DFT results

With r²SCAN+U, we obtain for YNi7O12 [Im-3] a net magnetic moment μ of 0.35 μ_B/atom. Calculations on Ba2TaWO6 [#225] with r²SCAN+U yield a net magnetic moment μ of 0.00 μ_B/atom. Calculations on VPt2Ag [#123] with DFT-r2SCAN yield a net magnetic moment μ of 0.00 μ_B/atom. With DFT-r2SCAN, we obtain for MnIrPtAl [#119] a net magnetic moment μ of 0.00 μ_B/atom. With r²SCAN+U, we obtain for LiMn(PO4)(OH) [P-1] a net magnetic moment μ of 0.00 μ_B/atom. With DFT-r2SCAN, we obtain for TaNb(PO4)3 [#161] a net magnetic moment μ of 0.06 μ_B/atom. Calculations on miguelromeroite (Mn5(HAsO4)2(AsO4)2·4H2O) with r²SCAN+U yield a net magnetic moment μ of 0.13 μ_B/atom. Calculations on MgFeGe [P4/nmm] with DFT-r2SCAN yield a net magnetic moment μ of 0.84 μ_B/atom. Calculations on Cs2Pd2UTe4 [#12] with r²SCAN+rVV10 yield a net magnetic moment μ of 0.00 μ_B/atom. With r²SCAN+U, we obtain for BaPuCl4 [#15] a net magnetic moment μ of 1.00 μ_B/atom. Calculations on uranium(IV) phosphite [#164] with r²SCAN+rVV10 yield a net magnetic moment μ of 0.00 μ_B/atom. With DFT-r2SCAN, we obtain for AgMgGe2O6 [#15] a net magnetic moment μ of 0.00 μ_B/atom. With r²SCAN+U, we obtain for CuFeF6 [#148] a net magnetic moment μ of 0.38 μ_B/atom. With r²SCAN+U+rVV10, we obtain for K3VCl6 [#14] a net magnetic moment μ of 0.20 μ_B/atom. With DFT-r2SCAN, we obtain for Ti2Nb3Zn2 [C2/m] a net magnetic moment μ of 0.29 μ_B/atom. With DFT-r2SCAN, we obtain for CoPd5Cu4 [#123] a net magnetic moment μ of 0.28 μ_B/atom.